Computed values

At the PET-OMat-S (machine-learned potential) level, V2CoNiSi2 (R3m) shows a formation enthalpy of -0.47 eV/atom.